Simulation summary

crystal; space group; case; functional; remark; E_form [eV]
face-centered cubic Pd; -; neutral native Pd interstitial, 27-atom supercell, referenced to the pure elements; PET-OMat-S (machine-learned potential); -; 5.29
GaAlP2; P-4m2, no. 115; neutral vacant P site, 32-atom supercell, referenced to the pure elements; revPBE+D3(BJ); doubtful: it includes the strain energy of another functional's geometry; 4.23